First-principles data

Compound & System & Functional & Remark & Result \\
\hline
siloxane-bridged bare (0001) termination of α-quartz SiO₂ & C atom (in C2H6N; bonded to 3 H and N; one of 2 alike) of the adsorbed product of the step SiMe3(NMe2) → SiMe3* + NMe2*, coverage = 0.70/nm2 & PBEsol ΔSCF on r2SCAN+rVV10 geometries & its lab check passed, but had no case like this; the product may have lower forms & core-level C 1s binding energy (from the vacuum level of the adsorbate-free surface, calibrated to one measured line) 291.04 eV \\
bare β-Ga2O3(010) & C atom (in C4H10AlO; bonded to H, O and 2 C) of reacted AlMe2(OiPr) (split into C4H10AlO (on Ga and O) and CH3 (on Ga)), coverage 0.73 per nm² & HSE06 ΔSCF on r2SCAN+rVV10 geometries & its lab check passed, but had no case like this; the surface is metastable, as it has a lower form; other products may be lower & core-level C 1s binding energy (from the vacuum level of the adsorbate-free surface, calibrated to one measured line) 291.96 eV \\
pristine (0001) facet of β-phase Si₃N₄ & C atom (bonded to O and 2 Co, and to N of the surface) of intact adsorbed dicobalt hexacarbonyl tert-butylacetylene, coverage = 0.67/nm2 & r2SCAN ΔSCF on r2SCAN+rVV10 geometries & its lab check passed, but had no case like this; the surface is metastable, as it has a lower form; partly dissociated, with a bond stretched by over 18%; at best metastable, as a reacted form is lower; a bond of the surface opens; less sure, as electrons probably drifted into a level that the hole pulls down & core-level C 1s binding energy (from the vacuum level of the adsorbate-free surface, calibrated to one measured line) 291.97 eV \\
adsorbate-free Cu (111) facet & C atom (in C6H5CoO; bonded to O and Co, and to Cu of the surface) of the adsorbed product of the step CoCp(CO)2 → Co(C5H5)(CO)* + CO*, coverage = 1.14/nm2 & PBEsol ΔSCF on r2SCAN+rVV10 geometries & its lab check passed, but had no case like this; not fully relaxed in its magnetic state; the product may have lower forms & core-level C 1s binding energy (from the Fermi level, calibrated to one measured line) 285.82 eV \\
hydroxylated monoclinic HfO2(001), with 7.6 bridging OH per nm² & C atom (in C11H24N3Zr; bonded to 3 H and N; one of 5 alike) of reacted ZrCp(NMe2)3 (turned into C11H24N3Zr (with H from the slab, on Hf and O)), coverage 0.95 per nm² & r2SCAN ΔSCF on r2SCAN+rVV10 geometries & its lab check passed, but had no case like this; other products may be lower & core-level C 1s binding energy (from the vacuum level of the adsorbate-free surface, calibrated to one measured line) 290.75 eV \\
clean 4H-SiC (11-20) & surface C atom (bonded to 3 Si, and to Si of the adsorbate; 0.1 Å above the adsorbate-free surface's top heavy atom) beside reacted SiMe3Cl (split into C2H6ClSi (on C and Si) and CH3 (on Si)), coverage = 0.93/nm2 & r2SCAN ΔSCF on r2SCAN+rVV10 geometries & its lab check passed, but had no case like this; other products may be lower & core-level C 1s binding energy (from the vacuum level of the adsorbate-free surface, calibrated to one measured line) 288.66 eV; core-level C 1s binding-energy shift (relative to the substrate's own line) 0.85 eV; initial-state part of the C 1s shift (relative to the substrate's own line) 0.75 eV; final-state (screening) part of the C 1s shift (relative to the substrate's own line) 0.10 eV \\
adsorbate-free W (110) facet & C atom (in C3NiO3; bonded to O and Ni) of the adsorbed product of the step Ni(CO)4 → Ni(CO)3* + CO*, coverage = 0.88/nm2 & PBEsol ΔSCF on r2SCAN+rVV10 geometries & its lab check passed, but had no case like this; the product may have lower forms & core-level C 1s binding energy (from the Fermi level, calibrated to one measured line) 286.01 eV \\
adsorbate-free Mo (110) facet & C atom (bonded to H, 2 C and Mo, and to Mo of the surface; one of 2 alike) of intact adsorbed Mo(C6H6)2, coverage = 0.89/nm2 & r2SCAN ΔSCF on r2SCAN+rVV10 geometries & its lab check passed, but had no case like this; partly dissociated, with a bond stretched by over 18% & core-level C 1s binding energy (from the Fermi level, calibrated to one measured line) 284.33 eV \\